First-principles data

DFT (r2SCAN) gives an O atom (bonded to 2 In and 1 Ga; to 2 In and 1 Zn without the defect; 2.69 Å from the defect) at interstitial H (charge -1; as a hydroxyl; nearest metals Ga at 2.3 Å, In at 2.4 Å, Ga at 2.4 Å, Ga at 2.6 Å and In at 3.0 Å) in InGaZnO4 in the amorphous phase (remark: not checked against measurements; a learned potential made the glass; metals trap two of the electrons, and in HSE06 such forms are almost never as stable as charge +1; includes a lasting rearrangement of the glass; without the cell's charged background, about 0.2 eV higher per unit of positive charge; with the core hole its sign may differ) an initial-state chemical shift of the O 1s binding energy from its mean in the defect-free film of -0.04 eV and an initial-state oxygen 1s core-electron binding energy minus that of the same atom without the defect of 0.37 eV.